First-principles data

When tetragonal Cu₂IrAg [P4/mmm] is calculated with PBEsol, the V/N is 13.2 Å3/atom. When CdPb4S2Se3 [Imm2] (on the lattice of CdHg4S2Se3) is calculated with HSE12s+SOC (remark: doubtful: the gap is so narrow that the bands may be crossed or inverted), the calculated VBM–CBM gap is 0.08 eV.